{"compound": "Ir3Ge", "space_group": "I4/mcm", "method": "hybrid DFT (HSE06)", "ΔEf [eV per atom]": -0.22}
{"compound": "GaAl6P3As4", "space_group": "#12", "method": "DFT (PBEsol)", "ΔEf [eV per atom]": -0.26}
{"compound": "ScTi2Zn6", "space_group": "#191", "method": "DFT-LDA", "remark": "doubtful: it includes the strain energy of another functional's geometry", "ΔEf [eV per atom]": -0.24}
{"compound": "Mg2SbN", "space_group": "#166", "method": "RPA@r²SCAN", "ΔEf [eV per atom]": -0.68}
{"compound": "TaNbWMo", "space_group": "#139", "method": "OFR2", "ΔEf [eV per atom]": -0.12}
{"compound": "MgY3O", "space_group": "#47", "method": "rMS-RPBEl", "ΔEf [eV per atom]": -1.10}
{"compound": "VRu2Zn", "space_group": "P4/mmm", "method": "MACE-MPA-0 (machine-learned potential)", "ΔEf [eV per atom]": -0.24}
{"compound": "Ag2HgSiS2Se2", "space_group": "#42", "method": "DFT (r2SCAN)", "ΔEf [eV per atom]": -0.37}